The cell's unreacted Si-H bonds (8, held in place) around the step Si2H6(g) → SiH3* + SiH3* (at two bonded surface atoms (bare Ge and bare Ge)) on otherwise H-passivated (110) surface of Si (lateral cell size 1.3 nm²) was studied in PBEsol Born charges (remark: not checked against measurements; the product may have lower forms; rough, from few k-points), where its total integrated IR intensity of their stretching bands after the step (out-of-plane polarization) equals 41 km/mol. C(O)–V(O) in monoclinic hafnium oxide (charge -1, spin 1/2, on the O site with 4 Hf at a mean 2.20 Å and the O site with 3 Hf at a mean 2.08 Å, about C1 symmetry, nucleus: Hf with 5 O at 2.06 to 2.30 Å and 1 C at 2.09 Å, 3.43 Å from the atom with the most spin) was studied in PBEsol on HSE06 geometries, where its N↑ − N↓ in the atom's Voronoi cell equals 0.146 electrons. the gas-phase reaction ZnMe(CH2tBu) → ZnMe + CH2tBu was studied in ωB97M(2)//PBE0-D3(BJ) (remark: the same calculation in ωB97M-V missed its lab check), where its reaction enthalpy for bond cleavage at 298 K equals 303.3 kJ/mol. Within B2GP-PLYP-D3(BJ)//ωB97X-D3(BJ), gaseous TaOI (name: iodooxotantalum) (remark: not checked against measurements; probably a little low, as the bonds to iodine come out too short) is found to have a VDE (anion) of 1.91 eV. The reaction RuO4 → RuO3* + O* at a full inhibitor layer of methanethiol (bound by MeSH → CH3S* + ½ H2; 6.1 per nm²) on clean Cu(111) (cell footprint 1.48 nm², gas pressure set to 10 Pa) was studied in transition-state theory on r²SCAN+rVV10 (remark: not checked against measurements; the adsorbed precursor is ionized, so this holds only at about one per cell; with estimated vibrations), where its log10 of the site-normalised net rate (s⁻¹) at 150 °C, parallel reactions not considered equals 4.3, its log10 of the site-normalised net rate (s⁻¹) at 250 °C, parallel reactions not considered equals 4.3 and its log10 of the site-normalised net rate (s⁻¹) at 350 °C, parallel reactions not considered equals 4.1. CH3CH(CH3)OH_ads on cobalt (0001) was studied in detailed balance with unit sticking on r²SCAN+rVV10//rev-vdW-DF2 (remark: the same calculation in rev-vdW-DF2 missed its lab check on binding energies), where its log10(kd/s⁻¹) for desorption at 200 °C equals 8.1, its log10(kd/s⁻¹) for desorption at 300 °C equals 9.5 and its log10(kd/s⁻¹) for desorption at 400 °C equals 10.4. Within LAK ΔSCF on r²SCAN geometries, a Ga atom (neighbours O at 1.85, 1.86, 1.88 and 1.90 Å; nearest metal Ga at 2.77 Å; 3.15 Å from the defect) at an O vacancy (charge +2; the missing O was bonded to 3 Ga; nearest metals Ga at 2.1 Å, Ga at 2.6 Å, Ga at 2.7 Å, Ga at 3.1 Å and Ga at 3.4 Å) in amorphous indium-gallium oxide (1:5 In:Ga) (remark: not checked against measurements; a learned potential made the glass; includes a lasting rearrangement of the glass; without the cell's charged background, about 0.2 eV higher per unit of positive charge) is found to have a ΔEB(Ga 2p) with respect to the pristine-film Ga average of 0.54 eV. The S(O) defect in IGZO (InGaZnO4) (P2/m, no. 10) (cation-ordered structure, O site coordinated by 2 Ga + 2 Zn, average distance 2.03 Å, total magnetic moment 1 μB for q = +1 and 0 μB for q = 0, metastable configuration for q = 0) was studied in r²SCAN (remark: one charge is never the lowest (negative U); from an extrapolated curve; such barriers missed their lab check, and real ones can be far lower), where its activation barrier for capture of an electron at charge +1, Marcus model equals 0.54 eV, its classical h⁺ capture barrier (CCD curve crossing, q_initial = 0) equals 0.04 eV and its Marcus hole-capture barrier, q = 0 equals 0.04 eV. Within r²SCAN with HSE06 band edges, the Pt(Ti) defect in rutile titanium dioxide (atoms exchanged with reservoirs of the pure elements) (remark: not checked against measurements) is found to have a formation energy for EF in the middle of the band gap of 8.16 eV and a favoured charge state with the Fermi energy at the middle of the band gap of 0.00 e. Within r²SCAN, an O atom (neighbours In at 2.03 Å (which has 5 O), In at 2.10 Å (6 O), In at 2.12 Å (6 O)) in amorphous In-Ga-Zn oxide (In:Ga:Zn = 2:1:1) (defect-free, quenched sample 6) (remark: not checked against measurements; a learned potential made the glass) is found to have an initial-state ΔBE(O 1s) vs. the O mean in the defect-free film of -0.52 eV. The reaction H2 → H* + H* (with one H going to the surface's O) on Ru(0001)-(2×2)-O (0.25 ML, hcp sites) (lateral cell area: 1.01 nm²) was studied in optB88-vdW//r²SCAN+rVV10 (remark: not checked against measurements), where its reaction energy before product desorption, relative to the separated reactants, with the surface annealed equals -0.24 eV. Bis(tert-butylimido)bis(dimethylamido)molybdenum adsorbed on a full inhibitor layer of acetylacetone (enol) (bound by Hacac → C5H7O2* + ½ H2; 3.4 per nm²), less one molecule per cell, on bare TiN(100) (1.78 nm² cell, gas at 10 Pa) was studied in transition-state theory on rev-vdW-DF2//r²SCAN+rVV10 (remark: not checked against measurements; with estimated vibrations), where its log10 of the equilibrium fractional coverage by the intact molecule at 250 °C, ignoring reactions equals -11.3.